First-principles data

Pt2Ga3 in P-3m1
functional: r²SCAN
minimum anti-site pair energy: 1.69 eV

VAl10 in Fd-3m
functional: r²SCAN
minimum anti-site pair energy: 2.82 eV

Co10Ge3O16 in R-3m
functional: r²SCAN
remark: the magnetic order is undecided
max. atomic moment: 2.55 μ_B
saturation magnetic polarisation J_s: 0.24 T
min(E_non-FM) − E_FM: -44 meV per magnetic atom

Ag6TlTe2 in P4/mmm
functional: r²SCAN
formation energy: -0.09 eV/atom

YAgSe2 in P2_12_12_1
functional: HSE
magnetization M: 0.00 μB per atom

Sr2V3O9 (11-1) in Cc
functional: r²SCAN
remark: perhaps lowered by a distortion
specific surface energy: 0.76 J/m2

SrGeTeO6 in P312
functional: HSE
calculated min. direct gap: 5.38 eV

ErIrPb in P-62m
functional: r²SCAN
density: 14.61 g/cm³
decomposition energy (negative if stable): 31 meV/atom
Fermi-level density of states: 0.53 per eV per atom

YPt2Au3 in Imm2
functional: r²SCAN
remark: 35% if the elements aren't told apart
Wulff area ratio A_{hkl}/A_total for the dominant form: 29 %

SmGa in Cmcm
functional: r²SCAN
remark: another defect is cheaper
minimum anti-site pair energy: 3.99 eV

W4Re (115) in Fmmm
functional: r²SCAN
specific surface energy: 3.42 J/m2

Th5PSe4 in I4/mmm
functional: r²SCAN+rVV10
bulk modulus K: 111 GPa

CuMgInTe3 in I-42d
functional: r²SCAN+rVV10
magnetization M: 0.00 μB per atom

murdochite-type Ni6MnO8 (111)
functional: r²SCAN+U
specific surface energy: 2.11 J/m2

Si2BAs in I-42d, (114) surface
functional: r²SCAN
remark: may be polar
specific surface energy: 1.57 J/m2

BaGe2P2 (101) in P4_2mc
functional: r²SCAN
remark: may be polar
specific surface energy: 0.72 J/m2